compound; space group; case; method; remark; result; experimental value
zircon-type ScVO4; I41/amd; gap: G0W0, wavelength: 589, thickness: 500; r²SCAN with independent particles and G0W0's gap, at 589 nm; -; "refractive index at 589 nm, if that lies below the direct gap 2.16; birefringence at 589 nm, if that lies below the direct gap 0.169"; -
La2OBr2; P-3m1; -; r²SCAN+rVV10; -; bulk modulus 36 GPa; -
Sr2PbV2O8; R3m; (0001)-oriented surface; r²SCAN+U; -; surface energy 0.61 J/m²; -
Co2GaSn; Fm-3m; -; r2SCAN; -; volume 13.4 Å³ per atom; -
Mg4RhAg3; P4/mmm; -; r2SCAN; -; "shear modulus 41 GPa; Young's modulus 105 GPa"; -
Ca7Ni12WO32; P1; -; r²SCAN+U; the magnetic order is undecided; net magnetic moment 0.08 μB per atom; -
AgZn2InS4; I-42m; -; HSE06; -; calculated band gap 2.22 eV; Ag0.5In0.5ZnS2 (alloy): optical gap 1.95 eV (solid solution of ZnS and AgInS2)
BiIrO4; P21/c; -; r²SCANh; -; "calculated least direct gap 0.47 eV; density 10.17 g/cm³; energy above competing phases 53 meV/atom"; -